Within DFT-LDA, the (100) surface of Ge5Si [Imm2] (6.1 Å film, hydrogen-capped) is found to have an ionization potential of 4.30 eV.